DFT results

At the HSE06 level, an added C atom (bonded to 1 O at 1.21 Å and 2 Si at 1.91 Å; 2.2 Å into the amorphous SiO2 from the interface at the C face (000-1) of 4H-SiC) at interstitial C (charge 0; 2.2 Å into the amorphous SiO2 from the interface at the C face (000-1) of 4H-SiC) in a stack of 4H-SiC/SiO2 heterostructure formed on the polar faces (remark: one small model of the interface; atoms move off their sites) shows a ground-state intrinsic atomic orbital charge q_IAO of C of -0.16 e.